Formula & Symmetry & Case & Method & Calculated smallest direct gap [eV] \\
\hline
Al6 As2 P1 Sb3 & Cm, no. 8 & +2.25% [100]/[010] shear strain & HSE06@PBE & 0.987 \\
Al1 N5 Sc3 Y1 & R3m, no. 160 & - & r²SCAN & 1.540 \\